{"compound": "C24H26N2O18", "space_group": "No. 2", "method": "r2SCAN+rVV10 shifted to the HSE06 gap", "principal refractive index at 589 nm (32° from a)": 1.56, "refractive index n for 589 nm light polarised at 50° to the c axis": 1.82, "refractive index n for 589 nm light polarised at 41° to the c axis": 1.88}
{"compound": "CrNiPd2", "space_group": "No. 123", "method": "r2SCAN", "C11 [GPa]": 228, "C12 [GPa]": 123, "C13 [GPa]": 140, "C33 [GPa]": 217, "C44 [GPa]": 102, "C66 [GPa]": 91.9}
{"compound": "Cu7AlSe8", "space_group": "C2", "method": "r2SCAN", "heat of formation [eV per atom]": -0.3}
{"compound": "KTa(PO4)2", "space_group": "No. 147", "method": "r2SCAN", "energy separation ΔE to the next valence band [eV]": 0.00}